First-principles data

Crystal	Space group	Method	Result
FeNb4Ni	P4/mcc, tetragonal	r2SCAN with spin–orbit coupling	MCA constant -1.25 MJ/m³; magneto-crystalline anisotropy energy E_MCA -0.74 meV per magnetic atom
Hf2CoAl3	P63/mmc	r2SCAN with spin–orbit coupling	MCA constant -1.03 MJ/m³; magneto-crystalline anisotropy energy E_MCA -0.62 meV per magnetic atom
Fe2GaLa2	Immm, orthorhombic	r2SCAN with spin–orbit coupling	MCA constant 0.21 MJ/m³; magneto-crystalline anisotropy energy E_MCA 0.074 meV per magnetic atom
Al2MnNi	P4/mmm, tetragonal	r2SCAN with spin–orbit coupling	MCA constant 0.48 MJ/m³; magneto-crystalline anisotropy energy E_MCA 0.15 meV per magnetic atom; magnetocrystalline anisotropy field μ₀H_A 1.9 T; magnetic hardness parameter √(K/(μ₀M_s²)) 1.19; upper limit of the energy product 84 kJ/m³
CrMnP	P-62m	r2SCAN with spin–orbit coupling	MCA constant 0.25 MJ/m³; magneto-crystalline anisotropy energy E_MCA 0.030 meV per magnetic atom; magnetocrystalline anisotropy field μ₀H_A 1.4 T; magnetic hardness parameter √(K/(μ₀M_s²)) 1.29; upper limit of the energy product 38 kJ/m³
Fe3SnZr2	P63/mmc, hexagonal	r2SCAN with spin–orbit coupling	MCA constant -0.61 MJ/m³; magneto-crystalline anisotropy energy E_MCA -0.13 meV per magnetic atom
C2Cr4GaGe	P-6m2, hexagonal	r2SCAN with spin–orbit coupling	MCA constant -0.23 MJ/m³; magneto-crystalline anisotropy energy E_MCA -0.034 meV per magnetic atom
Cu8Mn	I4/mmm, tetragonal	r2SCAN with spin–orbit coupling	MCA constant 0.12 MJ/m³; magneto-crystalline anisotropy energy E_MCA 0.077 meV per magnetic atom
Co2FeSc3	P4/mmm, tetragonal	r2SCAN with spin–orbit coupling	MCA constant -0.037 MJ/m³; magneto-crystalline anisotropy energy E_MCA -0.0074 meV per magnetic atom
CrRu2Ir	Pnma	r2SCAN with spin–orbit coupling	MCA constant 0.87 MJ/m³; magneto-crystalline anisotropy energy E_MCA 0.29 meV per magnetic atom
antiperovskite IrMn3N	Pm-3m, cubic	r2SCAN with spin–orbit coupling	MCA constant 10.4 MJ/m³; magneto-crystalline anisotropy energy E_MCA 1.3 meV per magnetic atom
Cr5SiV6	Immm, orthorhombic	r2SCAN with spin–orbit coupling	MCA constant 0.0014 MJ/m³; magneto-crystalline anisotropy energy E_MCA 0.0001 meV per magnetic atom